DFT results

Calculations on MnRbSe2 (space group I-4m2, tetragonal) with r2SCAN yield a total magnetic moment per atom of 1.00 μ_B/atom. Calculations on GaInNAs (11-20) (space group R3m, rhombohedral) (film thickness 9.3 Å) with r2SCAN+D3(BJ) yield an E_surf of 0.37 J m-2. With r2SCAN, we obtain for P substituting for Se (site 4 of 8) in Cu4Ga3AlSe8 (space group P1) (1 in 16) a ΔE_sub of 0.99 eV. With r2SCAN, we obtain for Hg substituting for Cd in Mg3CdO4 (space group Cmmm) (1 in 4) a ΔE_sub of 2.48 eV.